Calculated properties

With DFT-PBEsol, we obtain for Ta₃Ru₄Cu (space group #47) (+1.5% uniaxial strain along [001]) (remark: without LO-TO splitting) a highest optical phonon frequency at Γ of 233 cm^-1.